First-principles data

The (100) facet of tetragonal YCu4As2 (space group P42/mnm) (film thickness 11.0 Å) was studied in GGA-PBEsol, where its work function equals 4.7 eV.
The (100) surface of NbMo4 (space group I4/m) (3.5 Å film) was studied in SCAN+rVV10, where its work function equals 4.3 eV.
The (100) facet of tetragonal Sr2NiH5 (space group I4mm) (film thickness 10.3 Å) was studied in LDA, where its work function equals 2.6 eV.
The (110) facet of tetragonal TaRu5Si4 (space group P4/mmm) (film thickness 4.1 Å) was studied in vdW-DF-C09, where its work function equals 4.7 eV.
The (11-20) surface of ScPtNiGa (space group P-6m2) (10.4 Å film) was studied in BEEF-vdW, where its work function equals 4.4 eV.
Within HSE, the (11-20) surface of Hf2Te3 (space group R-3) (10.3 Å film) is found to have a work function of 4.5 eV.
Within optB88-vdW, a (001)-oriented slab of LaRuIn4 (roughly 15 angstroms thick, using the ordered phase's crystallographic axes) is found to have a work function of 3.5 eV.
The (10-10) surface of Sc2Mn3Ge (space group P63/mmc) (4.2 Å film) was studied in r²SCAN (remark: doubtful), where its work function equals 3.3 eV.